Simulation summary

DFT-LDA gives Ca4S3 (R-3m) a minimum optical phonon frequency ω_min at the Γ point (imaginary modes negative) of 76.53 cm⁻¹.
DFT (r2SCAN) predicts that Al1 Ga1 N4 Sc2 (I-4) (ε = +3% along [110], all other strain components zero) has a minimum optical phonon frequency ω_min at the Γ point (imaginary modes negative) of 226.7 cm⁻¹, an average high-frequency dielectric constant of 5.738 and a n∞ (orientational average) of 2.395.